Simulation summary

Within r2SCAN+rVV10, the reaction H(g) → H(surface) on 4H-SiC(000-1), with one H on each top C atom, after adsorbing 8.1 H per nm² (0.98 nm² cell) (remark: this method missed its lab check on metals; a rebuilt layer, which a real surface needn't reach; on the hexagonally stacked one of this polytype's two terraces) is found to have a mean reaction energy (from zero up to this coverage) of -2.20 eV.